[r2SCAN+rVV10] OH-terminated a-HfO2, 6.7 OH/nm², etch step *Hf + *OH + HF(g) + NH3(g) → *Hf-F + H2O(g) + NH3(g) (HF turning OH into H2O, with NH3 as the proton's relay), 1.19 nm² cell (remark: one patch of a glass that a learned potential made; the saddle covers only a later part of the step): Hf-F separation at the saddle point (bond formed in the reaction) = 2.00 Å, N-H separation at the saddle point (bond formed in the reaction) = 1.03 Å, O-H separation at the saddle point (bond formed in the reaction) = 1.16 Å, r(F-H) at the TS, bond broken = 1.78 Å, r(N-H) at the TS, bond broken = 1.35 Å, O-Hf distance at the transition state, a bond that the reaction breaks, shorter of two = 2.18 Å